DFT results

In2TeS in Pmn21, No. 31, +1% axial strain in the [001] direction; r2SCAN; cell length a 4.216 Å; lattice parameter b 5.093 Å; unit-cell edge length c 11.16 Å; ρ 5.396 g/cc; ⟨d_NN⟩ 2.632 Å; shortest S nearest-neighbour distance 2.539 Å
Cu2CdSnS2Se2 in C2, No. 5; PBEsol; formation energy from the elements -0.39 eV/atom
BeZnSe2 in R-3m, No. 166; SG4 (remark: without LO-TO splitting); highest-frequency Γ mode without LO–TO splitting 370 1/cm
alpha-SrSiO3 in C2/c, +3.6% biaxial strain in the (001) plane; evGW@r2SCAN; theoretical E_g (direct) 7.737 eV